First-principles data

Task: estimate the binary-encounter-Bethe (BEB) theory on G0W0 levels//ωB97X-D3(BJ) result for gaseous SiCpCl (name: chloro(cyclopentadienyl)silicon) (remark: not checked against measurements).
Answer: Maxwellian EII rate coefficient at kT_e = 2 eV 7.4e-16 m³/s, Maxwellian EII rate coefficient at kT_e = 3 eV 5.3e-15 m³/s, Maxwellian EII rate coefficient at kT_e = 5 eV 3.1e-14 m³/s and Maxwellian EII rate coefficient at kT_e = 10 eV 1.5e-13 m³/s

Task: estimate the collision theory for hard spheres 5 Å across result for IrCl(CO)₃ + SiF₂ → Ir(SiClF₂)(CO)₃ (insertion, gas phase) (remark: not checked against measurements; no saddle was found, and the real rate may be far lower; may be far slower at low pressure).
Answer: log10 of an upper bound on the high-pressure-limit rate coefficient in cm³ molecule⁻¹ s⁻¹ at 100 °C -9.5, log10 of an upper bound on the high-pressure-limit rate coefficient in cm³ molecule⁻¹ s⁻¹ at 200 °C -9.5, log10 of an upper bound on the high-pressure-limit rate coefficient in cm³ molecule⁻¹ s⁻¹ at 300 °C -9.4 and log10 of an upper bound on the high-pressure-limit rate coefficient in cm³ molecule⁻¹ s⁻¹ at 400 °C -9.4